Calculated properties

Ca₂MgSbAs [Cmc2₁, #36] | PET-OMat-S (machine-learned potential) | cell volume per atom 27.5 A^3/atom